Computed values

Q: What does PET-MAD-S 1.6+D3(BJ) (machine-learned potential) give for Mg2NbAs3 (space group Cmc2_1, no. 36)?
A: The incompressibility is 63 GPa.